First-principles data

CrB4 (chromium tetraboride) [Immm] by DFT-PBEsol → density of electronic states g(E) within roughly 0.2 eV on either side of the Fermi level 0.101 states/eV per atom